Calculated properties

ThO2 in Fm-3m, (111) surface by r²SCAN+rVV10 => E_surf 1.2 J/m²